Simulation summary

When SnO<sub>2</sub> (P3<sub>2</sub>21, #154) is calculated with PBE0, the computed bandgap is 4.1 eV. Experimentally, SnO2 (phase not stated) has a band gap of 3.6 eV (macroscopic bulk).
When α-Ga<sub>2</sub>O<sub>3</sub> (R-3c, #167) (at 2 GPa) is calculated with PBE+D3(BJ), the computed bandgap is 2.9 eV. In the lab, Ga2O3 (α, corundum, R-3c) at ambient pressure shows a band gap of 5.1 eV.
When In<sub>2</sub>GaAlO<sub>6</sub> (indium gallium aluminum oxide) (P-6m2, No. 187) (uniaxial strain ∥ [0001]: +0.75%) is calculated with HSE06@PBE, the computed bandgap is 3.4 eV.
We ran GW (G₀W₀@PBE) on hexagonal BN (at 2 GPa) and found that its computed bandgap is 4.6 eV. As measured, BN (hexagonal, P63/mmc) at ambient pressure has a band gap of 6.4 eV (approximate).
We ran PBE0@PBE on CSi<sub>3</sub>O<sub>8</sub> (Fmm2, #42) and found that its computed bandgap is 7.9 eV.
When B2NP (R3m) (-0.8% biaxial strain in the (0001) plane) is calculated with DFT (PBEsol), the computed bandgap is 0.0 eV.
We ran WC on TlMnNi<sub>2</sub> (Fm-3m, #225) and found that its computed bandgap is 0.0 eV.
We ran PBEsol0 on GaInSb<sub>2</sub> (P3m1, #156) and found that its computed bandgap is 0.0 eV. In the lab, Ga0.5In0.5Sb (alloy, F-43m) shows a band gap of 0.34 eV.